Calculated properties

When MoNbW8 (space group P-1) is calculated with PET-OMAD-S (machine-learned potential) (remark: without LO-TO splitting), the highest phonon wavenumber at q = 0 (without LO–TO splitting) is 250 1/cm.
When Zn4SeTe3 (space group Pmm2) is calculated with GGA-PBEsol (remark: without LO-TO splitting), the highest phonon wavenumber at q = 0 (without LO–TO splitting) is 207 1/cm.
We ran GGA-PBEsol on PtSO4 (space group I-4) (remark: without LO-TO splitting) and found that its highest phonon wavenumber at q = 0 (without LO–TO splitting) is 1019 1/cm.
When BeCuGaS3 (space group Cm) (on the lattice of BeCuGaSe3) is calculated with HSE06 hybrid DFT (remark: without LO-TO splitting), the highest phonon wavenumber at q = 0 (without LO–TO splitting) is 484 1/cm.
When SnHgAg2S2Se2 (space group Fmm2) is calculated with r2SCAN meta-GGA (remark: without LO-TO splitting), the highest phonon wavenumber at q = 0 (without LO–TO splitting) is 315 1/cm.
We ran HSE06 hybrid DFT on Ag4SrBa (space group Immm) (remark: without LO-TO splitting) and found that its highest phonon wavenumber at q = 0 (without LO–TO splitting) is 131 1/cm.
When BiAsO4 (space group I41/a) is calculated with GGA-PBEsol (remark: without LO-TO splitting), the highest phonon wavenumber at q = 0 (without LO–TO splitting) is 777 1/cm.
We ran MACE-MPA-0 (machine-learned potential) on Mn2SiSe4 (space group Cmmm) (remark: without LO-TO splitting) and found that its highest phonon wavenumber at q = 0 (without LO–TO splitting) is 314 1/cm.